DFT results

orthorhombic HfZr$_{2}$N$_{3}$ (space group #65) by PET-OMat-S (machine-learned potential) => shear modulus (Hill average) 131.7 GPa, Young's modulus (Hill average) 334.9 GPa, highest zone-centre vibration of the computed cell 486.5 cm⁻¹, energy relative to the Cmcm order 2.154 meV/atom, Poisson's ratio (Hill average) 0.271, longitudinal speed of sound in a polycrystal 6.712 km/s
YScAlN3 (space group Cm), +3% uniaxial strain along [010] by HSE06 => calculated smallest direct gap 2.033 eV
Pb2CdS3 (space group P-3m1) by PET-MAD-S 1.6 (machine-learned potential) => elastic constant C44 35.63 GPa
monoclinic CdZnV$_{2}$S$_{7}$ (space group #5) by PBE => electron effective mass 1.34 electron masses
Li3Pb (space group Fm-3m) by PET-MAD-S 1.6 (machine-learned potential) => bulk modulus 27 GPa
Ru4Ge3Si (space group R3) by PET-OMat-S+D3(BJ) (machine-learned potential) => volume 13.8 Å³ per atom
tetragonal Li$_{3}$AgO$_{3}$ (space group #136) by LDA+U => bulk modulus 78 GPa
hexagonal GaAlB$_{2}$N$_{4}$ (space group #187), at 4 GPa by PBE+D3(BJ) => lattice constant a 2.899 Å, lattice constant c 11.33 Å, density 3.511 g/cm³, mean distance to the nearest neighbour 1.674 Å, shortest distance from Al to its first shell of neighbours 1.674 Å, longest distance from Al to its first shell of neighbours 1.674 Å
orthorhombic K$_{2}$Te$_{3}$ (space group #62), +2.4% shear strain between [010] and [001] by PBEsol => mean distance to the nearest neighbour 3.096 Å, shortest distance from K to its first shell of neighbours 3.459 Å, longest distance from K to its first shell of neighbours 3.945 Å
tetragonal Sn$_{4}$ZnSe$_{5}$ (space group #139), at 2 GPa by r2SCAN => density of states within about 0.2 eV of the Fermi level 0.077 states/eV per atom
Ti4AlSi3 (space group Pm), -1.6% biaxial strain in the (010) plane by LDA => density of states within about 0.2 eV of the Fermi level 0.526 states/eV per atom
SrCaHfRuO6 (space group I-4) by PBEsol => density of states within about 0.2 eV of the Fermi level 0.279 states/eV per atom, spin polarisation near the Fermi level -96.09 %, largest spin moment on one atom 1.383 μB
LiY2Al (space group Fm-3m) by PBEsol => density 3.732 g/cm³, mean distance to the nearest neighbour 3.128 Å, lattice constant a 7.223 Å, mean distance from the Y site to its 8 nearest neighbours 3.128 Å
cubic Eu$_{3}$Pt$_{4}$In$_{4}$ (space group #217) by PBEsol => formation energy -0.63 eV per atom
trigonal TiMoCN (space group #156), -1.2% biaxial strain in the (10-10) plane by PET-OMAD-S (machine-learned potential) => energy relative to the unstrained cell 5.745 meV/atom, mean in-plane stress, positive in tension -7.819 GPa
trigonal ScCuTe$_{2}$ (space group #156), +2% uniaxial strain along [11-20] by PBE => lattice constant a 4.234 Å, lattice constant c 6.756 Å, density 5.683 g/cm³, mean distance to the nearest neighbour 2.673 Å, shortest distance from Sc to its first shell of neighbours 2.908 Å, longest distance from Sc to its first shell of neighbours 3.041 Å
orthorhombic HfNbSi$_{2}$ (space group #26) by PBE => volume 16.3 Å³ per atom
CdZrO3 (space group R3c), +1.5% uniaxial strain along [1-100] by PBEsol (remark: doubtful) => hole mass (harmonic mean over directions) 2.348 m_e
monoclinic ZrF$_{4}$ (space group #13) by GLLB-SC (remark: doubtful) => electron effective mass 5.75 electron masses
tetragonal Fe$_{2}$Co$_{2}$N (space group #123) by MACE-MPA-0 (machine-learned potential) => formation energy -0.01 eV per atom
B2NP (space group R3m), +2% biaxial strain in the (0001) plane, other dimensions held by PET-MAD-S 1.6 (machine-learned potential) => energy relative to the unstrained cell 10.60 meV/atom, mean in-plane stress, positive in tension 9.447 GPa
monoclinic W$_{3}$Re (space group #10) by EAM (force field) => lowest optical phonon at the zone centre (negative if imaginary) 117.2 cm⁻¹
B1 ZrN by LDA (remark: without LO-TO splitting) => highest zone-center phonon 515 cm⁻¹
hexagonal YBaPI$_{2}$ (space group #187), at 6 GPa by r²SCAN+rVV10 => lattice constant a 4.384 Å, lattice constant c 11.11 Å, density 4.587 g/cm³, mean distance to the nearest neighbour 3.000 Å